DFT results

1. rhombohedral HfZrAuC (R3m): DFT (r2SCAN) zirconium electric field gradient (V_zz) -0.24 ×10²¹ V/m²
2. Hf3Ir2In3 (P-62m): DFT (r2SCAN) hafnium electric field gradient (V_zz) 29.4 ×10²¹ V/m², modulus of the hafnium nuclear quadrupole coupling e²Qq/h 2397 MHz, highest Hf NQR frequency 509 MHz, iridium electric field gradient (V_zz) 21.3 ×10²¹ V/m², Ir-site field-gradient asymmetry parameter 0.00
3. Fe2Pd8Au (Immm): DFT (r2SCAN) gold electric field gradient (V_zz) -1.31 ×10²¹ V/m², Au-site field-gradient asymmetry parameter 0.98, modulus of the gold nuclear quadrupole coupling e²Qq/h 17.3 MHz, highest Au NQR frequency 9.94 MHz
4. Sr2PtCu3Ga4 (P-4m2): DFT (r2SCAN) platinum electric field gradient (V_zz) 3.83 ×10²¹ V/m², Pt-site field-gradient asymmetry parameter 0.00
5. triclinic Hg2Tl6Te3 (P-1): r2SCAN+rVV10 mercury electric field gradient (V_zz) -6.54 ×10²¹ V/m², Hg-site field-gradient asymmetry parameter 0.69, modulus of the mercury nuclear quadrupole coupling e²Qq/h 61.2 MHz, highest Hg NQR frequency 32.9 MHz
6. orthorhombic K2AuAs (Cmcm): r2SCAN+rVV10 gold electric field gradient (V_zz) -50.3 ×10²¹ V/m², Au-site field-gradient asymmetry parameter 0.18
7. tetragonal Sc3PtGa2 (P4/mmm): DFT (r2SCAN) platinum electric field gradient (V_zz) -6.32 ×10²¹ V/m², Pt-site field-gradient asymmetry parameter 0.00
8. rhombohedral SrRhPt2Ga4 (R-3m): DFT (r2SCAN) platinum electric field gradient (V_zz) 0.55 ×10²¹ V/m², Pt-site field-gradient asymmetry parameter 0.00
9. tetragonal ScPtAu2 (I4/mmm): DFT (r2SCAN) platinum electric field gradient (V_zz) -23.3 ×10²¹ V/m², Pt-site field-gradient asymmetry parameter 0.00
10. hexagonal ReIr (P-6m2): DFT (r2SCAN) rhenium electric field gradient (V_zz) 6.80 ×10²¹ V/m², modulus of the rhenium nuclear quadrupole coupling e²Qq/h 319 MHz, highest Re NQR frequency 95.7 MHz, iridium electric field gradient (V_zz) -13.9 ×10²¹ V/m², Ir-site field-gradient asymmetry parameter 0.00
11. Ta6W5Ir (Immm): DFT (r2SCAN) iridium electric field gradient (V_zz) 3.08 ×10²¹ V/m², Ir-site field-gradient asymmetry parameter 0.08, modulus of the iridium nuclear quadrupole coupling e²Qq/h 60.7 MHz, highest Ir NQR frequency 30.4 MHz
12. monoclinic KAuI2Br2 (P21/c): r2SCAN+rVV10 gold electric field gradient (V_zz) 8.13 ×10²¹ V/m², Au-site field-gradient asymmetry parameter 0.39
13. Zr3NiIr2ZnIn2 (Amm2): DFT (r2SCAN) iridium electric field gradient (V_zz) 35.0 ×10²¹ V/m², Ir-site field-gradient asymmetry parameter 0.22
14. triclinic C19H8AuCl10Tl (P-1): r2SCAN+rVV10 gold electric field gradient (V_zz) -91.4 ×10²¹ V/m², Au-site field-gradient asymmetry parameter 0.14, modulus of the gold nuclear quadrupole coupling e²Qq/h 1209 MHz, highest Au NQR frequency 607 MHz
15. monoclinic Sr2Pt2Si (C2/c): DFT (r2SCAN) platinum electric field gradient (V_zz) 38.8 ×10²¹ V/m², Pt-site field-gradient asymmetry parameter 0.41
16. tetragonal KNa2Hg4 (I4/mmm): DFT (r2SCAN) mercury electric field gradient (V_zz) -14.4 ×10²¹ V/m², Hg-site field-gradient asymmetry parameter 0.02, modulus of the mercury nuclear quadrupole coupling e²Qq/h 134 MHz, highest Hg NQR frequency 67.3 MHz